DFT results

With CCSD(T) with measured sublimation enthalpies, we obtain for the reaction Ru(PF3)5(g) + 15/2 N2H4(g) → Ru(s) + 15/2 N2(g) + 5 PH3(g) + 15 HF(g) an enthalpy of reaction at 298 K of 1.68 eV.
Calculations on the reaction Mo(PhMe)2(g) + 3 NH3(g) → Mo(s) + 11/2 C2H4(g) + 3 HCN(g) with ωB97M-V with measured sublimation enthalpies (remark: this method missed its lab check) yield an enthalpy of reaction at 298 K of 5.80 eV.